Simulation summary

Sc3GaN4 (C2/m), Si substituting for Ga, 1 in 4
functional: SevenNet-l3i5 (machine-learned potential)
substitutional energy: -0.47 eV

SnSb11 (No. 156), Ge substituting for Sn (Ge_Sn), 1-in-4 replacement
functional: PET-OMat-S (machine-learned potential)
substitutional energy: 0.24 eV

BaAu3Si (P21/m), As substituting for Si, 1 in 6
functional: r²SCAN
substitutional energy: 0.19 eV

ZnIn2SnAs4 (I-42m), Cd substituting for Zn, 1 in 4
functional: r²SCAN
substitutional energy: 0.26 eV

MgCd3SeTe3 (No. 38), Cl substituting for Se (Cl_Se), 1-in-4 replacement
functional: HSE06
remark: doubtful: it includes the strain energy of another functional's geometry
substitutional energy: 0.91 eV

B11 TiAu (P4/nmm), Zr substituting for Au, 1 in 16
functional: r²SCAN
substitutional energy: 1.46 eV

Sc4InC2S (P-6m2), Zn substituting for In, 1 in 4
functional: PBEsol
substitutional energy: 0.96 eV

Cd3HgZn4Te8 (No. 160), Ga substituting for Zn (Ga_Zn) (site 2 of 4), 1-in-12 replacement
functional: SevenNet-0+D3(BJ) (machine-learned potential)
substitutional energy: 0.21 eV

NiAs-type PdTe, W substituting for Pd (W_Pd), 1-in-16 replacement
functional: HSE06
substitutional energy: 2.55 eV

K2CuBr3 (Pnma), Se substituting for Br (site 1 of 3), 1 in 24
functional: SevenNet-0 (machine-learned potential)
substitutional energy: 1.64 eV

SiSn (No. 5), Bi substituting for Sn (Bi_Sn) (site 3 of 5), 1-in-15 replacement
functional: r2SCAN-L
remark: doubtful: it includes the strain energy of another functional's geometry
substitutional energy: 0.89 eV

Co2FeSi (No. 225), Pb substituting for Si (Pb_Si), 1-in-8 replacement
functional: optB88-vdW
remark: doubtful: it includes the strain energy of another functional's geometry
substitutional energy: 3.15 eV

In2Ga2N3As (No. 160), Pb substituting for In (Pb_In) (4-fold site), 1-in-8 replacement
functional: HSE06
remark: doubtful: it includes the strain energy of another functional's geometry
substitutional energy: 2.41 eV

C15 NbCr2 (No. 227), Sc substituting for Nb (Sc_Nb), 1-in-8 replacement
functional: r²SCAN
substitutional energy: 0.16 eV

B2 PdAl, Pt substituting for Pd (Pt_Pd), 1-in-16 replacement
functional: LDA
remark: doubtful: it includes the strain energy of another functional's geometry
substitutional energy: -0.22 eV

cubic antiperovskite Ca3GeO, Ta substituting for Ca (Ta_Ca), 1-in-24 replacement
functional: r²SCAN
substitutional energy: 3.92 eV